{"formula": "Co_Al substitutional defect at the Σ9 (221)[1-10] symmetric tilt GB in RuAl (CsCl type)", "case": "on the Al site under the strongest compression, 1 solute/0.80 nm²", "xc": "r2SCAN", "remark": "not checked against measurements", "segregation energy from a substitutional site in bulk RuAl (negative if bound) [eV]": -0.19}
{"formula": "Zr monomer at a close-packed step on V(110)", "xc": "transition-state theory on RPBE with PBEsol's prefactor", "remark": "the same calculation in r2SCAN+rVV10 missed its lab check on barriers; only a scale, as the barrier is under 3 kT", "rate per path of hopping on the terrace (250 °C) [s⁻¹]": 1.5e+11, "rate per path of hopping on the terrace (400 °C) [s⁻¹]": 2.7e+11}
{"formula": "W(110) slab with a p(2×1) array of O adatoms in threefold-coordinated hollows (½ monolayer)", "case": "Zn atom (in C2H5Zn; bonded to C, and to 3 W of the surface) of the adsorbed product of the step ZnEt2 → ZnEt* + Et*, surface concentration Γ = 0.88 nm⁻²", "xc": "PBEsol ΔSCF on r2SCAN+rVV10 geometries", "remark": "its lab check passed, but had no case like this; its calibration, in a metal, may not carry over; the product may have lower forms", "core-level Zn 2p3/2 binding energy (from the Fermi level, calibrated to one measured line) [eV]": 1021.35}
{"formula": "vacancy on the Si site near the interface of HfO2/SiO2 on Si0.75Ge0.25(001) pseudomorphic to Si", "case": "site 7.3 Å inside Si0.75Ge0.25 from interface 4, where the lower (001) face of Si0.75Ge0.25 meets SiO2, with 1 Ge and 3 Si nearest neighbours", "xc": "HSE06", "remark": "one site in one model", "net spin moment (charge state -1) [μB]": 1, "shortest distance across the vacancy, Si-Ge (charge state -1) [Å]": 2.74, "largest Hirshfeld spin of one atom, on Si (charge state -1) [μB]": 0.43}
{"formula": "pyridine(ads) on the bare (10-10) facet of Ru", "case": "adsorbed without dissociation, 1.09/nm²", "xc": "r2SCAN+rVV10", "remark": "this method missed its lab check", "adsorption energy (negative if bound) [eV]": -3.25}
{"formula": "zinc blende Si0.5Ge0.5", "sg": "F-43m, #216", "case": "W interstitial defect (W_{i}), an ordered alloy, charge +1, spin 1/2, about C3v symmetry, nucleus: Si with 4 Ge at 2.40 to 2.43 Å and 1 W at 2.52 Å, 2.52 Å from the atom with the most spin", "xc": "PBEsol on HSE06 geometries", "remark": "sensitive to the k-mesh; rough, as it's sensitive to the k-mesh; the isotropic part lacks core polarization", "isotropic ²⁹Si hyperfine coupling a [MHz]": 8.50, "axial ²⁹Si hyperfine coupling b (A∥ = a + 2b) [MHz]": -0.68}
{"formula": "hydroxylated α-Al2O3(0001), with 15.3 bridging OH per nm²", "case": "reaction O-H* + Sn(tBu)(NMe2)3 → O-Sn(tBu)(NMe2)2* + HNMe2 (first ligand exchange), 1.37 nm² cell", "xc": "HSE06-D3(BJ)//r2SCAN+rVV10", "remark": "other bonds change too", "computed gap of the thin slab with its surface states (after the step, with any gaseous product gone) [eV]": 4.74, "highest occupied level of the slab (after the step, with any gaseous product gone, relative to vacuum) [eV]": -5.49, "lowest unoccupied level of the slab (after the step, with any gaseous product gone, relative to vacuum) [eV]": -0.76}
{"formula": "non-crystalline SiO2 with F, in reconstructed form", "case": "one impact of a neutral 5 eV Cl atom, incidence along the surface normal, impact parameter 0.56 Å with respect to F at 1.4 Å depth and 0.92 Å with respect to Si at 2.3 Å depth, surface temperature 0 K, depth counted downward from the top host atom", "xc": "r2SCAN molecular dynamics", "remark": "one trajectory, not a mean; a learned potential made the glass", "distance from the projectile to its nearest atom (at 1.3 fs) [Å]": 3.26, "distance from the projectile to its nearest atom (at 13.3 fs) [Å]": 2.64, "distance from the projectile to its nearest atom (at 25.5 fs) [Å]": 2.05, "distance from the projectile to its nearest atom (at 36.1 fs) [Å]": 1.82, "distance from the projectile to its nearest atom (at 44.8 fs) [Å]": 2.04, "distance from the projectile to its nearest atom (at 82.2 fs) [Å]": 2.02}
{"formula": "HI(ads) → H(ads) + I(ads) on Mo(321) with 6.3 I atoms per nm² preadsorbed", "case": "lateral cell area: 1.11 nm²", "xc": "r2SCAN+rVV10//rev-vdW-DF2", "remark": "not checked against measurements; an adsorbed state may be short-lived", "reaction energy (each species adsorbed separately) [eV]": -2.04}
{"formula": "SiHCl2 on Si-terminated tetragonal WSi2(112) with 4.8 CH3 nm⁻² preadsorbed", "case": "lateral cell area: 1.24 nm²", "xc": "RPBE//rev-vdW-DF2", "remark": "the same calculation in rev-vdW-DF2 missed its lab check on clean surfaces; the surface itself rearranges; the layer rearranges into a higher form than its reference, and a lower one may exist; an adsorbed state may be short-lived", "change in adsorption energy from the clean surface (positive if weaker) [eV]": 1.75}
{"formula": "nitrided SiO2/4H-SiC (polar faces)", "case": "Si atom (bonded to 1 H at 1.48 Å and 3 C at 1.88 Å; bonded to the added H; 0.8 Å into the 4H-SiC from the interface at the Si face (0001) of 4H-SiC) at an O vacancy with added 2 H (charge +2; 1.3 Å into the amorphous SiO2 from the interface at the Si face (0001) of 4H-SiC) in a stack", "xc": "r2SCAN ΔSCF on HSE06 geometries", "remark": "atoms' shifts narrowly missed their lab check; one small model of the interface; the frozen core made Si's shifts 12% too large in test molecules", "core-level Si 2p binding-energy shift (relative to the mean line inside the 4H-SiC without the defect) [eV]": 0.74}
{"formula": "isolated Cu adatom on Pt(111) under 1.5% biaxial compressive strain", "xc": "r2SCAN+rVV10", "remark": "the program warned about an electronic state", "distance to the nearest Pt atom (at its lowest site) [Å]": 2.47, "height above the clean surface's outermost atom (at its lowest site) [Å]": 1.86, "Bader charge (at its lowest site) [e]": 0.40, "magnitude of its Hirshfeld spin moment (at its lowest site) [μB]": 0.00, "energy in the hcp hollow less that in the fcc hollow [eV]": 0.063}
{"formula": "Si", "case": "Sn–C defect pair (Sn_{Si}–C_{i}), net magnetization 0 μB (q = 0), 1 μB (q = -1)", "xc": "HSE06", "remark": "such barriers missed their lab check, and real ones can be far lower", "classical capture barrier from the configuration-coordinate curves (electron capture at charge 0) [eV]": 0.00, "Marcus capture barrier (electron capture at charge 0) [eV]": 0.00, "Marcus capture barrier (hole capture at charge -1) [eV]": 2.44}
{"formula": "bare Ge(100) p(2×2) surface with tilted dimers", "case": "surface Ge atom (bonded to 3 Ge, and to N of the adsorbate; 0.5 Å below the adsorbate-free surface's top heavy atom) beside the adsorbed product of the step ZrCp(NMe2)3 → Zr(C5H5)(NMe2)2* + NMe2*, surface concentration Γ = 0.78 nm⁻²", "xc": "r2SCAN on r2SCAN+rVV10 geometries", "remark": "the product may have lower forms", "Bader charge of Ge (ground state) [e]": 0.28, "Bader charge of Ge (with the core hole, counting its charge) [e]": 0.07}
{"formula": "polar orthorhombic HfO2", "sg": "Pca2_1, #29", "case": "F–Ti defect pair (FO–TiHf), charge -1, spin 1, on the O site with 3 Hf at a mean 2.10 Å, about C1 symmetry, nucleus: Hf with 7 O at 2.06 to 2.22 Å, 3.37 Å from the atom with the most spin", "xc": "PBEsol on HSE06 geometries", "remark": "hardly checked against measurements for such a metal; the electron may be partly the host's own; the isotropic part lacks core polarization", "isotropic ¹⁷⁷Hf hyperfine coupling a [MHz]": 6.43, "axial ¹⁷⁷Hf hyperfine coupling b (A∥ = a + 2b) [MHz]": -0.29}
{"formula": "Si-Si + Cl complex at a regular bond near the nitrided SiO2/Si(001) interface", "case": "at a depth of 1.2 Å in the Si from interface 1", "xc": "TASK", "remark": "one site in one model; a metastable level in HSE06; the defect moves or rebonds away from this site; the same calculation in HSE06 missed its lab check", "transition level above valence band of Si (+1/0) [eV]": 0.25}
{"formula": "non-crystalline HfAl2O5", "case": "one Ar atom, energetically preferred site in one glass model, centered 2.11 Å from the nearest atom of the unperturbed network, closest approach Ar–O at 2.59 Å, guest at rest", "xc": "r2SCAN+rVV10", "remark": "a learned potential made the glass; bonds of the glass change", "harmonic wavenumber of the guest with the glass held still (highest mode) [cm-1]": 250, "harmonic wavenumber of the guest with the glass held still (2nd highest mode) [cm-1]": 230, "harmonic wavenumber of the guest with the glass held still (3rd highest mode) [cm-1]": 190}
{"formula": "HfSiO4", "sg": "I41/amd", "case": "F on O's site next to P on Si's site, charge +1, spin 1/2, about Cs symmetry, nucleus: O with 1 P at 1.54 Å and 2 Hf at 2.20 to 2.41 Å, 1.54 Å from the atom with the most spin, mean of 2 alike", "xc": "DD-PBE0 on HSE06 geometries", "remark": "this charge is never the stable one", "isotropic ¹⁷O hyperfine coupling a [MHz]": -36.2, "axial ¹⁷O hyperfine coupling b (A∥ = a + 2b) [MHz]": -16.1, "quadrupole coupling eQVzz/h of ¹⁷O [MHz]": -5.34, "net spin on the atom (in its Voronoi cell) [electrons]": 0.088}
{"formula": "amorphous indium-zinc oxide (1:1 In:Zn)", "case": "O atom (bonded to 4 Zn; 3.46 Å from the defect) at interstitial H (charge -1; as a hydroxyl; nearest metals Zn at 2.4 Å, Zn at 2.5 Å, Zn at 2.8 Å, Zn at 2.8 Å and Zn at 2.8 Å)", "xc": "r2SCAN", "remark": "such values missed their lab check; a learned potential made the glass; it may ionize in a larger cell; metals trap two of the electrons, and in HSE06 such forms are almost never as stable as charge +1", "quadrupole coupling C_Q of ¹⁷O [MHz]": 2.14, "field-gradient asymmetry η": 0.83}
{"formula": "amorphous InGaZnO4 of low density (4.75 g/cm³)", "case": "O atom (neighbours In at 2.08 Å (which has 5 O), In at 2.08 Å (5 O), In at 2.12 Å (5 O)), defect-free, quenched sample 7, 1 eV broadening, energy scale calibrated to ZnO's measured peak", "xc": "r2SCAN with a full core hole", "remark": "such values missed their lab check; a learned potential made the glass", "onset of the O K-edge absorption (where the cross-section reaches 0.25 Mb) [eV]": 531.38, "centroid of the O K-edge absorption (over 528 to 548 eV) [eV]": 538.46, "peak energy of the O K-edge absorption (1st of 3 peaks) [eV]": 533.0, "peak energy of the O K-edge absorption (2nd of 3 peaks) [eV]": 539.9, "peak energy of the O K-edge absorption (3rd of 3 peaks) [eV]": 544.5}
{"formula": "non-crystalline As2Se3", "case": "reaction As-Se + NH3 → As-NH2 + H-Se of one molecule with one As-Se bond, for one representative 2.42 Å As–Se bond, attacked As coordinated by 3 Se, leaving Se by 2 As, As–Se–As angle 100°", "xc": "rev-vdW-DF2 on r2SCAN+rVV10 geometries", "remark": "not checked against measurements; a learned potential made the glass", "energy of the molecule beside the bond before it reacts (relative to the free gas and the empty glass) [eV]": 0.28}
{"formula": "A-La2O3", "case": "Al–N defect pair (AlLa–NO), charge +2, spin 1/2, on the O site with 4 La at a mean 2.39 Å, about C1 symmetry, nucleus: La with 7 O at 2.39 to 2.75 Å, 5.42 Å from the atom with the most spin", "xc": "PBEsol on HSE06 geometries", "net spin on the atom (in its Voronoi cell) [electrons]": 0.002}
{"formula": "an extra Co atom in amorphous MgSiO3", "case": "charge +2, Fermi level at mid-gap, mean over cells' lowest sites", "xc": "PBEsol on r2SCAN geometries", "remark": "not checked against measurements; a learned potential made the glass; the glass settled further in some cells", "solution energy (against bulk Co) [eV]": 2.62, "solution energy (against a free Co atom) [eV]": -3.20}
{"formula": "fluorosilicate glass (SiOF) with 7% F (modelled as Si36F8O68)", "case": "reaction Si-O + H2S → Si-SH + H-O of one molecule with one Si-O bond, at the bond with the lowest transition state found", "xc": "rev-vdW-DF2 on r2SCAN+rVV10 geometries", "remark": "barely checked against measurements; the glass is a bond-switching model; probably about 0.2 eV too low, to judge by coupled cluster on molecules", "activation barrier (from the molecule's lowest state beside the bond) [eV]": 1.63}
{"formula": "gaseous Cr(C2Me2)(CO)4", "case": "name: (2-butyne)tetracarbonylchromium", "xc": "binary-encounter-Bethe (BEB) theory on G0W0 levels//ωB97X-D3(BJ)", "remark": "not checked against measurements", "peak total electron-impact ionization cross section [Å²]": 26.5, "electron energy at the peak of the ionization cross section [eV]": 86}
{"formula": "MoSi2", "sg": "I4/mmm, #139", "case": "decohesion at a (001) layer of manganese atoms substituting for molybdenum, C11b structure, 2.44 Mn per nm² or 1 per 4 primitive cells of the plane, charge-neutral cell, cleaved between atomic planes 1.33 Å apart, Si-terminated on both sides", "xc": "r2SCAN+rVV10 on r2SCAN geometries", "remark": "not checked against measurements", "change in the relaxed work of separation per Mn atom (its segregation energy from the crystal to the new surface, negative if it embrittles) [eV]": -0.62, "relative change in the relaxed work of separation (from the pure crystal's) [%]": -4.5, "relaxed work of separation (both faces together) [J/m²]": 5.23}
{"formula": "p(2×2)-O/Ir(111) (0.25 ML, fcc hollow)", "case": "surface O atom (bonded to Ir, and to C of the adsorbate; 0.7 Å above the adsorbate-free surface's top heavy atom) beside reacted Co(CO)3(NO) (split into C2CoNO3 (on Ir) and CO (on Ir and O)), surface concentration Γ = 0.98 nm⁻²", "xc": "r2SCAN+rVV10", "remark": "other products may be lower", "bond length O-Ir [Å]": 2.06, "bond length O-C (to the adsorbate) [Å]": 1.28}
{"formula": "otherwise clean GaSb(110)", "case": "reaction Al(CH3)2* → AlCH3* + CH3* (decomposition of an adsorbed fragment; the group's CH3 moves to a surface Ga atom that is bonded to its site, and its Al atom bonds to a surface Ga atom that is bonded to its site) at two bonded surface atoms (Ga-CH3 and Sb-Al(CH3)2), 1.58 nm² cell", "xc": "RPBE//r2SCAN+rVV10", "remark": "r2SCAN+rVV10 missed its lab check on barriers; the surface rearranged as it relaxed", "activation barrier (from the start of the path) [eV]": 0.65, "reverse barrier [eV]": 0.10}
{"formula": "wurtzite (B4) ZnO with a bare (10-10) surface", "case": "surface O atom (bonded to 3 Zn, and to Zr of the adsorbate; 0.1 Å above the adsorbate-free surface's top heavy atom; one of 2 alike) beside the adsorbed product of the step ZrCp(NMe2)3 → Zr(C5H5)(NMe2)2* + NMe2*, surface concentration Γ = 0.75 nm⁻²", "xc": "r2SCAN ΔSCF on r2SCAN+rVV10 geometries", "remark": "its lab check passed, but had no case like this; the product may have lower forms", "core-level O 1s binding energy (from the vacuum level of the adsorbate-free surface, calibrated to one measured line) [eV]": 535.53, "core-level O 1s binding-energy shift (relative to the substrate's own line) [eV]": 0.06, "initial-state part of the O 1s shift (relative to the substrate's own line) [eV]": 0.16, "final-state (screening) part of the O 1s shift (relative to the substrate's own line) [eV]": -0.10}
{"formula": "reaction CuCl* + Al* → AlCl* + Cu* on Al/Cu-terminated θ-CuAl2(101)", "xc": "harmonic transition-state theory on RPBE//rev-vdW-DF2", "log10 of the forward rate constant in s⁻¹ (200 °C, per site at unit coverages)": 8.3, "log10 of the forward rate constant in s⁻¹ (300 °C, per site at unit coverages)": 9.0, "log10 of the forward rate constant in s⁻¹ (400 °C, per site at unit coverages)": 9.5, "log10 of the backward rate constant in s⁻¹ (300 °C, per site at unit coverages)": 5.4}
{"formula": "amorphous In-Zn oxide (In:Zn = 1:5)", "case": "O atom (neighbours Zn at 2.03 Å (which has 4 O), In at 2.15 Å (5 O), In at 2.21 Å (5 O), In at 2.28 Å (6 O); 2.7 Å from the defect) at an O vacancy (charge 0; the missing O was bonded to 1 In and 3 Zn; nearest metals Zn at 1.7 Å, Zn at 1.8 Å, Zn at 2.1 Å, In at 2.2 Å and Zn at 2.9 Å)", "xc": "LAK with a full core hole on r2SCAN geometries", "remark": "such values missed their lab check; a learned potential made the glass; it may ionize in a larger cell", "shift of the onset of the O K-edge absorption (relative to the same atom without the defect) [eV]": -0.20, "shift of the centroid of the O K-edge absorption (relative to the same atom without the defect) [eV]": 0.03}
{"formula": "unsupported (101) nanosheet comprising 8 cationic layers of orthorhombic Pca21-ZrO2", "case": "polar along c, each face carrying 1 HF per 37 Å² surface cell", "xc": "one-shot HSE06 on r2SCAN+rVV10 orbitals and geometries", "remark": "this method missed its lab check; it may have no barrier to the lower form; sensitive to the arrangement of H; only metastable; the k-mesh can miss a band edge", "ionisation energy (from the bulk band edge, polarization's positive face) [eV]": 7.48, "ionisation energy (from the bulk band edge, polarization's negative face) [eV]": 9.43}